Calculated properties

Crystal	Symmetry	Case	Functional	Result
MnPtCuAl	F$\bar{4}$3m	tetrahedral spin order	GGA-PBEsol	DOS near E$_{F}$ (about ±0.4 eV) 0.513 states/eV per atom; largest local magnetic moment (spin contribution) 3.483 μB
SrLa$_{3}$Mg$_{4}$	Cmmm	-	r2SCAN meta-GGA	DOS near E$_{F}$ (about ±0.4 eV) 0.997 states/eV per atom; energy relative to the ordered P4/mmm structure -5.248 meV atom⁻¹